Simulation summary

DFT-r2SCAN gives the point defect As_Zn in ilmenite-type zinc metastannate (1 in 8) a unit-cell parameter a of 5.332 Å, a unit-cell parameter c of 14.32 Å, a mean dopant-site bond length (CN = 6) of 2.229 Å and a relative change in volume per atom of 3.145 %.

DFT-r2SCAN predicts that AgRhF4 (P21/c, No. 14) has a unit-cell parameter a of 6.085 Å, a b-axis length of 4.975 Å and a unit-cell parameter c of 5.223 Å.